Na3LiZr2S6 (sodium lithium zirconium sulfide) (No. 12) was studied in r²SCAN, where its minimum Zr–S interatomic distance equals 2.57 Å, its minimum Li–S interatomic distance equals 2.70 Å and its minimum Na–S interatomic distance equals 2.78 Å. Within r²SCAN, Sc3MgS (scandium magnesium sulfide) (No. 221) is found to have a minimum Sc–S interatomic distance of 2.44 Å and a minimum Sc–Mg interatomic distance of 3.44 Å. Within r²SCAN+rVV10, La2Se3 (lanthanum selenide) (No. 62) is found to have a minimum La–Se interatomic distance of 3.00 Å. Within r²SCAN, Bi2MgRhO6 (bismuth magnesium rhodium oxide) (No. 14) is found to have a minimum Rh–O interatomic distance of 2.00 Å, a minimum Mg–O interatomic distance of 2.07 Å and a minimum Bi–O interatomic distance of 2.28 Å. Within r²SCAN, Zr3CoAl3Ge2 (P-62m) is found to have a minimum Co–Al interatomic distance of 2.50 Å, a minimum Zr–Co interatomic distance of 2.62 Å and a minimum Al–Ge interatomic distance of 2.64 Å. Within r²SCAN, K3CmV2O8 (No. 11) is found to have a minimum V–O interatomic distance of 1.67 Å, a nearest-neighbour distance d(Cm–O) of 2.32 Å and a minimum K–O interatomic distance of 2.56 Å. SrIrPdGa2 intermetallic (No. 119) was studied in r²SCAN, where its minimum Ir–Ga interatomic distance equals 2.49 Å, its minimum Pd–Ga interatomic distance equals 2.49 Å and its minimum Sr–Ga interatomic distance equals 3.32 Å. Within r²SCAN+U, Ca2CrRuO6 (P21/c) is found to have a minimum Ru–O interatomic distance of 1.95 Å, a minimum Cr–O interatomic distance of 1.96 Å and a minimum Ca–O interatomic distance of 2.32 Å. MnCu15Au4 intermetallic (No. 123) was studied in r²SCAN, where its d_NN(Cu–Cu) equals 2.58 Å, its minimum Mn–Cu interatomic distance equals 2.58 Å and its minimum Cu–Au interatomic distance equals 2.63 Å. Rb3Ga(IO3)6 (P-1) was studied in r²SCAN, where its minimum I–O interatomic distance equals 1.80 Å, its minimum Ga–O interatomic distance equals 1.97 Å and its minimum Rb–O interatomic distance equals 2.78 Å. CrMnRh2 intermetallic (No. 123) was studied in r²SCAN, where its minimum Cr–Rh interatomic distance equals 2.66 Å and its minimum Mn–Rh interatomic distance equals 2.66 Å. Within r²SCAN, CsEu(BH4)3 (No. 18) is found to have a minimum B–H interatomic distance of 1.21 Å, a minimum Eu–H interatomic distance of 2.49 Å and a minimum Cs–H interatomic distance of 3.02 Å.